Ge2SiN4 (space group No. 9) | HSE06@PBE | computed minimum direct band gap 4.301 eV